DFT results

Br3Cs4I3Mg (R3c, No. 161) was studied in DFT (r2SCAN), where its magnetic moment per atom equals 0.00 μ_B/atom.

Within DFT (r2SCAN), La3Tl (Pm-3m, No. 221) (remark: the magnetic order is undecided) is found to have a max. atomic moment of 0.23 μ_B, a μ0M of 0.09 T, an abs(P(EF)) of 17 % and an energy advantage of parallel spin alignment over the best alternative arrangement of 3 meV per magnetic atom.

Within r2SCAN+U, GaCrF6 (R-3) is found to have a density of 4.21 g/cm3 and an energy relative to the most stable decomposition products of 1 meV atom⁻¹.

Hg2Mn4P6Sr3 (C2/m, No. 12) was studied in r2SCAN+rVV10, where its density equals 5.44 g/cm3, its energy relative to the most stable decomposition products equals 33 meV atom⁻¹ and its E_coh equals 3.64 eV atom⁻¹.

Within DFT (r2SCAN), H2NbRhTi (P4/nmm, No. 129) is found to have a ΔEf of -0.48 eV atom⁻¹.

Within r2SCAN+rVV10, As2BeK4 (R-3m, No. 166) is found to have a computed minimum direct band gap of 1.34 eV.

Cl2O5W2 (C2/m, No. 12) was studied in optB86b-vdW, where its density equals 5.35 g/cm3.

Within r2SCAN+rVV10, Pt2SbTe (P-6m2, No. 187) is found to have a ΔEf of -0.29 eV atom⁻¹.

Within hybrid DFT (HSE06), AuCsTe (P-6m2, No. 187) is found to have a computed bandgap of 0.00 eV.

Cr2NiS2Se2 (Imma, No. 74) was studied in DFT (r2SCAN), where its density equals 4.98 g/cm3, its E_coh equals 4.02 eV atom⁻¹ and its density of states at the Fermi energy equals 0.18 per eV per atom.

Within r2SCAN+U, BaAgCoF6 (F-43m) (remark: without LO-TO splitting) is found to have a highest optical phonon frequency at Γ of 589 cm-1.

Within r2SCAN+D4, I-gold(I) bromide is found to have an electron effective mass m* of 0.25 mₑ.